Computed values

1. Mn-doped InGaZnO4 (R3m, 11.1% of Ga sites substituted, 1.4×10²¹ cm⁻³), layered Ga/Zn ordering, periodically repeated neutral impurities, r2SCAN lattice of the pure host crystal, spin-orbit coupling not included: r2SCAN (remark: not checked against measurements; the valence band edge is ill-defined) mean energy of the majority-spin Mn d level in the conduction band (above the valence band edge) 2.43 eV, bottom of the majority-spin Mn d level in the conduction band (above the valence band edge) 2.31 eV, top of the majority-spin Mn d level in the conduction band (above the valence band edge) 2.46 eV, filling of the majority-spin Mn d level in the conduction band 0.0 %, share on Mn of the majority-spin Mn d level in the conduction band 60 %